Calculated properties

Formula & Symmetry & Method & Remark & net magnetic moment μ [μB/atom] \\
\hline
YMgAu & P$\bar{6}$2m, no. 189 & r²SCAN & - & 0.00 \\
TiNb2O6 & P321 & r²SCAN & - & 0.22 \\
PtSO$_4$ & C2/c, no. 15 & HSE & - & 0.00 \\
BiInO$_4$ & P2/c, no. 13 & r²SCANh & - & 0.00 \\
BaSrAg$_3$ & Cmcm, no. 63 & r²SCAN & - & 0.00 \\
La2Pd5Ga3 & Ibam & r²SCAN & - & 0.00 \\
Al₇₂BiO₇₂N₂₃ & P3m1, #156 & r²SCAN & - & 0.00 \\
PbHo5Te5 & C2/m & r²SCAN+rVV10 & 4f moments left out & 0.00 \\
CrW12Mo11O48 & Cmmm & r²SCAN+U & - & 0.67 \\
RbLaFe$_4$As$_4$ & P4/mmm, no. 123 & r²SCAN & - & 0.00 \\
GdHfRh$_2$ & Fm$\bar{3}$m, no. 225 & r²SCAN & the magnetic order is undecided & 1.77 \\
Tm3N2 & P-3m1 & r²SCAN+D4 & 4f moments left out & 0.00 \\
Cs$_2$HfO$_3$ & Cmcm, no. 63 & r²SCAN+rVV10 & - & 0.00 \\
Pr$_2$Ti$_3$O$_8$Cl$_2$ & Pbcn, no. 60 & r²SCAN & 4f moments left out & 0.00 \\
HfNbC$_2$ & R$\bar{3}$m, no. 166 & r²SCAN & - & 0.00 \\
BeCdSn2P4 & I-4 & r²SCAN+rVV10 & - & 0.00 \\